DFT results

When Y_Te in α-TeO2 is calculated with r²SCAN, the net atomic charge of Y from Bader analysis, defect charge state +1 is 2.34 e.
When a neutral Y atom on Al's site in AlN (000-1) surface, H-covered (H on 75% of the outermost-layer atoms, 1.00 nm² cell) is calculated with r2SCAN+rVV10 (remark: includes a rearrangement of the surface; charges from the smooth valence density), the Bader charge of the Y atom (in the fourth atomic layer) is 1.97 e.
When a top Y atom (originally bonded to 3 O and 3 F) carrying 3 OCH3 (the surface has 3 F fewer) on fluorinated (111) surface of cubic bixbyite Y2O3, 3.1 F atoms/nm² (1.94 nm^2 surface supercell) is calculated with r2SCAN+rVV10, the Bader partial charge on the yttrium atom is 2.23 e, the summed ligand Bader charge is -2.39 e, the Δz(Y), outward positive is 0.03 Å, the length of the shortest bond between Y and a surface atom is 2.20 Å and the remaining surface coordination of the Y atom, ligands excluded is 3.